First-principles data

intermetallic Ta2AlCo5 (C222, #21), +2.4% strain applied along the [100] axis
functional: LDA
magnetization M: 0.22 μB/atom